Simulation summary

With DFT-r2SCAN, we obtain for Sr$_{2}$InTiS$_{5}$ (Cmc2$_{1}$, No. 36) an electron mass parallel to the a-axis of 13 mₑ and an electron m* (∥ b) of 36 mₑ.
Calculations on SrAg$_{2}$SiS$_{4}$ (I222, No. 23) with DFT-r2SCAN yield an electron mass parallel to the a-axis of 0.22 mₑ, an electron m* (∥ b) of 0.31 mₑ and an electron m* (∥ c) of 0.48 mₑ.
With DFT-r2SCAN, we obtain for Li$_{4}$AlRuO$_{6}$ (C2, No. 5) an electron m* (∥ b) of 3.3 mₑ, an electron mass parallel to the a-axis of 11 mₑ and an electron effective mass perpendicular to the ab plane of 16 mₑ.
With DFT-r2SCAN, we obtain for Ca$_{3}$C$_{3}$Se (P$\bar{6}$m2, No. 187) a m$_{n}$* parallel to the (001) plane of 2.9 mₑ and an electron m* (∥ c) of 0.60 mₑ.
With DFT-r2SCAN, we obtain for Ba$_{6}$PtTi$_{5}$O$_{18}$ (P3m1, No. 156) a m$_{n}$* parallel to the (001) plane of 3.4 mₑ and an electron m* (∥ c) of 20 mₑ.
Calculations on hureaulite (Mn$_{5}$(HPO$_{4}$)$_{2}$(PO$_{4}$)$_{2}$·4H$_{2}$O) with r2SCAN+U yield an electron effective mass in a direction tilted 4 degrees from the a axis of 0.46 mₑ and an effective mass of electrons in the plane perpendicular to that direction of 0.50 mₑ.
With r2SCAN+U+rVV10, we obtain for CrO(PO$_{4}$) (P4/n, No. 85) a m$_{n}$* parallel to the (001) plane of 2.4 mₑ and an electron m* (∥ c) of 15 mₑ.
Calculations on AgS2O7 (P-1) with DFT-r2SCAN yield an electron effective mass along a direction 13° from [1$\bar{1}$$\bar{1}$] of 1.4 mₑ, an electron effective mass along a direction 18° from [1$\bar{1}$1] of 3.7 mₑ and an electron effective mass along a direction 14° from [110] of 30 mₑ.
Calculations on MgHg$_{2}$S$_{3}$ (Cmc2$_{1}$, No. 36) with r2SCAN+rVV10 yield an electron m* (∥ c) of 0.16 mₑ, an electron m* (∥ b) of 0.16 mₑ and an electron mass parallel to the a-axis of 0.17 mₑ.
Calculations on H$_{2}$SeBr$_{6}$ (C2/c, No. 15) with r2SCAN+rVV10 yield an electron m* at 4° relative to the c axis of 2.6 mₑ, a CB effective mass m$_{e}$* at 4° from the a* direction of 5.7 mₑ and an electron m* (∥ b) of 11 mₑ.
With DFT-r2SCAN, we obtain for Cu$_{2}$CdSiS$_{4}$ (I$\bar{4}$2m, No. 121) a m$_{n}$* parallel to the (001) plane of 0.22 mₑ and an electron m* (∥ c) of 0.26 mₑ.
With DFT-r2SCAN, we obtain for CTGS (Ca$_{3}$Ga$_{3}$TaSi$_{2}$O$_{14}$) a m$_{n}$* parallel to the (001) plane of 1.5 mₑ and an electron m* (∥ c) of 0.45 mₑ.